PBEsol predicts that zinc-blende BP [F-43m] (+2% uniaxial strain along [110], other dimensions held) has an energy relative to the unstrained cell of 5.456 meV/atom and a uniaxial stress, positive in tension of 7.572 GPa.
r2SCAN gives InGa5As6 [P3m1] (on the lattice of InGa5P6) (remark: without LO-TO splitting) a highest zone-center phonon of 316 cm-1.
PET-OMAD-S (machine-learned potential) predicts that ordered HgSe<sub>0.4</sub>Te<sub>0.6</sub> [I-4m2] has a shear modulus (Hill average) of 12.33 GPa, a Young's modulus (Hill average) of 33.83 GPa, an elastic constant C11 of 66.95 GPa, an elastic constant C12 of 26.17 GPa, an elastic constant C13 of 39.52 GPa and an elastic constant C33 of 51.81 GPa.
Tersoff (force field) gives Si7C [Pmm2] a volume of 17.0 Å³/atom.
PBEsol+DMFT predicts that Co<sub>4</sub>Y<sub>2</sub>SiGeAs<sub>2</sub> [Amm2] has a largest lasting moment of a d shell in the paramagnet of 0.378 μB, a largest instantaneous moment of a d shell of 1.404 μB and a mass enhancement of the quasiparticles of 1.680.
PBEsol gives Hf2CoN [Cmcm] (-0.8% uniaxial strain along [010]) a density of states within about 0.2 eV of the Fermi level of 0.696 states/eV per atom, an energy relative to the unstrained cell of 0.722 meV/atom and a uniaxial stress, positive in tension of -2.049 GPa.
EAM (force field) gives Ta<sub>4</sub>W<sub>5</sub> [C2/m] (remark: without LO-TO splitting) a highest zone-center phonon of 201 cm-1.
HISS gives AlNi<sub>2</sub>Pd [P4/mmm] (remark: doubtful: the cell isn't fully relaxed) a magnetic moment of 0.34 μB/atom.
PET-OMAD-S (machine-learned potential) gives V<sub>3</sub>Ti<sub>3</sub>C<sub>4</sub>Si<sub>2</sub> [P3m1] (remark: without LO-TO splitting) a highest zone-center phonon of 694 cm-1.
HSE06 predicts that InHg<sub>2</sub>AgS<sub>4</sub> [I-42m] (+2% [001] uniaxial strain) has a calculated band gap of 0.93 eV.
HSE06 gives La<sub>4</sub>N<sub>2</sub>Se<sub>3</sub> [C2/c] a lattice constant a of 13.36 Å, a lattice constant b of 10.34 Å, a lattice constant c of 6.619 Å, a density of 5.961 g/cm³, a mean distance to the nearest neighbour of 2.589 Å and a β of the conventional cell of 90.20 °.
PBEsol gives Ru<sub>3</sub>Pt<sub>3</sub>GeSi<sub>2</sub> [P-62m] a formation energy of -0.34 eV/atom.